DFT results

Task: estimate the r2SCAN meta-GGA result for Si diffusion along the Σ13 (510)[001] symmetric tilt grain boundary in fcc Al (remark: this method missed its lab check).
Answer: activation energy including any defect formation (along [1-50]) 1.49 eV

Task: estimate the DFT (PBEsol) result for Sn diffusion along the Σ5 (310)[001] symmetric tilt grain boundary in fcc Rh (remark: the same calculation in r2SCAN missed its lab check; may depend on the cell's width).
Answer: activation energy including any defect formation (along [1-30]) 2.08 eV, activation energy in the easiest direction minus the bulk's -1.67 eV and activation energy in the easiest direction minus the bulk's, plus the segregation energy -2.31 eV

Q: What does RPBE give for S migration along the hcp Ru (11-22)[1-100] symmetric tilt GB (remark: the same calculation in r2SCAN missed its lab check)?
A: The activation energy including any defect formation (along [1-100]) is 2.54 eV, the activation energy including any defect formation (along [11-2-3]) is 1.96 eV, the activation energy in the easiest direction minus the bulk's is -0.81 eV and the activation energy in the easiest direction minus the bulk's, plus the segregation energy is -1.62 eV.

Task: estimate the RPBE result for Ru diffusion in bulk fcc Cu (remark: the same calculation in r2SCAN missed its lab check).
Answer: activation energy including any defect formation 2.20 eV

Q: What does DFT (PBEsol) give for B diffusion along the Σ13 (431)[-111] symmetric tilt grain boundary in bcc Mo (remark: the same calculation in r2SCAN missed its lab check)?
A: The activation energy including any defect formation (along [-111]) is 0.85 eV, the activation energy including any defect formation (along [2-57]) is 2.61 eV, the activation energy in the easiest direction minus the bulk's is -0.39 eV and the activation energy in the easiest direction minus the bulk's, plus the segregation energy is -2.98 eV.

Task: estimate the r2SCAN meta-GGA result for Ag diffusion along the Σ11 (113)[1-10] symmetric tilt grain boundary in fcc Ir (remark: this method missed its lab check).
Answer: activation energy including any defect formation (along [1-10]) 2.77 eV, activation energy including any defect formation (along [33-2]) 3.76 eV, activation energy in the easiest direction minus the bulk's -1.27 eV and activation energy in the easiest direction minus the bulk's, plus the segregation energy -1.71 eV

Q: What does r2SCAN meta-GGA give for argon interfacial diffusion at the coincidence-lattice interface of Rh(111) against Al-terminated Al2O3(0001) in its α phase (commensurate 3:1 interface supercell, rotated 30°, Al2O3 strained -2.2%/-2.2%) (remark: this method missed its lab check; an idealized interface; the cell's two interfaces act on each other across the thin layer)?
A: The activation energy including any defect formation (along [-101]) is 2.37 eV, the activation energy including any defect formation (along [1-21]) is 2.37 eV, the activation energy in the easiest direction minus the bulk's is -0.34 eV and the activation energy in the easiest direction minus the bulk's, plus the segregation energy is -3.17 eV.

Task: estimate the RPBE result for diffusive transport of phosphorus along the Ir(111)/TiN(111) coincidence interface (TiN terminated by N) (commensurate 16:13 interface supercell, rotated 13.9°, TiN strained 0.8%/0.8%) (remark: the same calculation in r2SCAN missed its lab check; an idealized interface).
Answer: activation energy including any defect formation (along [-101]) 1.45 eV, activation energy including any defect formation (along [1-21]) 1.45 eV, activation energy in the easiest direction minus the bulk's -0.61 eV and activation energy in the easiest direction minus the bulk's, plus the segregation energy -3.06 eV